{"formula": "InGaZnO4 in a low-density amorphous state at 5.53 g/cm³", "case": "O atom (neighbours Ga at 1.91 Å (which has 5 O), Zn at 1.92 Å (4 O), In at 2.13 Å (5 O)), pristine, quenched model 2, 1 eV broadening, energies calibrated against the measured ZnO peak", "xc": "LAK with a full core hole on r²SCAN geometries", "remark": "not checked against measurements; a learned potential made the glass", "cross section at the 1st of 4 maxima in the O K-edge NEXAFS spectrum [Mb]": 0.87, "σ_abs at O K-edge peak 2 of 4 [Mb]": 0.72, "O K-edge XANES peak cross-section (peak 3 of 4) [Mb]": 0.61, "O K-edge absorption cross section at the 4th of 4 peaks [Mb]": 0.60}